{"compound": "surface reaction CCO_ads → CO_ads + C_ads over Rh(100)", "method": "r2SCAN+rVV10//rev-vdW-DF2", "remark": "not checked against measurements", "ΔEr (each adsorbed species calculated separately) [eV]": -1.26}